DFT results

Calculations on Ba₂CdSb₂ (barium cadmium antimonide) (space group Cmc2₁) (metal: Cd) with r2SCAN+rVV10 yield a reduction limit against Cd of 0.02 V, a capacity for Cd of the first step of reduction of 1020 mAh/g, an oxidation limit against Cd of 0.23 V and a capacity for Cd of the first step of oxidation of 21 mAh/g.